Computed values

HSE06 hybrid DFT run on B7N4P3 (I-4m2), at a pressure of 3 GPa finished: calculated smallest direct gap = 1.639 eV
DSH run on ZrSiC2 (P3m1), at a pressure of 5 GPa finished: calculated smallest direct gap = 1.345 eV